Calculated properties

| Crystal | System | Functional | Remark | Result |
|---|---|---|---|---|
| the aqueous equilibrium [Hf(OH)4(H2O)2] + H2PO2⁻ + H⁺ ⇌ [Hf(H2PO2)(OH)3(H2O)2] + H2O | ligand, in any protonation state: hypophosphite | ωB97M-V/C-PCM//B3LYP-D4 with no outer waters and a literature proton hydration energy | not checked against measurements, and ωB97M-V/SMD's mean absolute error on binding constants is 8.1 log units | log K value for the reaction at 25 °C 13.7 |
| aqueous-phase conversion of [Ti(OH)4(H2O)2] to [TiCl(OH)3(H2O)2] with uptake of Cl⁻ and H⁺ and release of H2O | - | PBE0-D3(BJ)/SMD//B3LYP-D4 with no outer waters and a literature proton hydration energy | not checked against measurements, and ωB97M-V/SMD's mean absolute error on binding constants is 8.1 log units | log K value for the reaction at 25 °C 11.6 |
| the aqueous equilibrium [SbF4(OH)2]⁻ + HF ⇌ [SbF5(OH)]⁻ + H2O | - | r2SCAN-D4/SMD//B3LYP-D4 with 12 explicit outer waters | not checked against measurements, and ωB97M-V/SMD's mean absolute error on binding constants is 1.8 log units | log K value for the reaction at 25 °C -1.3 |
| the aqueous equilibrium [Zr(O2)(OH)2(H2O)2] + H2O2 ⇌ [Zr(O2)2(H2O)4] | ligand, in any protonation state: peroxide | r2SCAN-D4/SMD//B3LYP-D4 with 12 explicit outer waters | not checked against measurements, and ωB97M-V/SMD's mean absolute error on binding constants is 1.8 log units | log K value for the reaction at 25 °C 11.9 |
| complexation of aqueous [MoF3(OH)(H2O)2] by HF to form [MoF4(H2O)2] with loss of H2O | - | ωB97M-V/C-PCM//B3LYP-D4 with no outer waters | not checked against measurements, and ωB97M-V/SMD's mean absolute error on binding constants is 8.1 log units; a structure keeps a stray imaginary mode | log K value for the reaction at 25 °C 2.9 |
| complexation of aqueous [Zr(C2O4)(OH)2(H2O)3] by C2H2O4 to form [Zr(C2O4)2(H2O)4] with loss of H2O | ligand, in any protonation state: oxalate | PBE0-D3(BJ)/SMD//B3LYP-D4 with 12 explicit outer waters | not checked against measurements, and ωB97M-V/SMD's mean absolute error on binding constants is 1.8 log units | log K value for the reaction at 25 °C 9.7 |
| complexation of aqueous [Ti(OH)4(H2O)2] by C7H6O2 to form [Ti(C7H5O2)(OH)3(H2O)2] with loss of H2O | ligand, in any protonation state: benzoate | r2SCAN-D4/SMD//B3LYP-D4 with 12 explicit outer waters | not checked against measurements, and ωB97M-V/SMD's mean absolute error on binding constants is 1.8 log units | log K value for the reaction at 25 °C 6.9 |
| ligand exchange between [SiO2(OH)2]²⁻ and C6H6O in water (yielding [SiO2(C6H5O)(OH)]²⁻ + H2O) | ligand, in any protonation state: phenolate | ωB97M-V/C-PCM//B3LYP-D4 with no outer waters | not checked against measurements, and ωB97M-V/SMD's mean absolute error on binding constants is 8.1 log units | log K value for the reaction at 25 °C -0.2 |
| the aqueous equilibrium [WO(C2O4)(OH)2(H2O)] + C2H2O4 ⇌ [WO2(C2HO4)(C2H2O4)(OH)(H2O)] | ligand, in any protonation state: oxalate | ωB97M-V/SMD//B3LYP-D4 with 12 explicit outer waters | not checked against measurements, and ωB97M-V/SMD's mean absolute error on binding constants is 1.8 log units; a species often fell apart among outer waters; a species may have a lower form | log K value for the reaction at 25 °C -9.5; standard Gibbs free energy of reaction at 25 °C 54.4 kJ/mol |
| complexation of aqueous [B(OH)3] by H4SiO4 to form [B(H3SiO4)(OH)2] with loss of H2O | ligand, in any protonation state: silicate | PBE0-D3(BJ)/SMD//B3LYP-D4 with no outer waters | not checked against measurements, and ωB97M-V/SMD's mean absolute error on binding constants is 8.1 log units | log K value for the reaction at 25 °C -1.7 |
| ligand exchange [Hf(OH)4(H2O)2] + C2H8O7P2 → [Hf(C2H5O7P2)(OH)(H2O)3] + 2 H2O in water | ligand, in any protonation state: 1-hydroxyethane-1,1-diphosphonate | PBE0-D3(BJ)/SMD//B3LYP-D4 with 12 explicit outer waters | not checked against measurements, and ωB97M-V/SMD's mean absolute error on binding constants is 1.8 log units | log K value for the reaction at 25 °C 14.6 |
| [WO4]2- + C2H5NO2 = [WO3(C2H4NO2)(OH)]2- (aqueous) | ligand, in any protonation state: glycinate | r2SCAN-D4/SMD//B3LYP-D4 with no outer waters | not checked against measurements, and ωB97M-V/SMD's mean absolute error on binding constants is 8.1 log units | log K value for the reaction at 25 °C -1.1 |